DFT results

1. Al$_{4}$Cu$_{4}$TeSe$_{3}$S$_{4}$ [P1, #1]: r2SCAN-L (remark: doubtful: it includes the strain energy of another functional's geometry) alloy formation enthalpy from the P$\bar{4}$ parent compounds CuAlSeS and CuAlTeS 4.175 meV per atom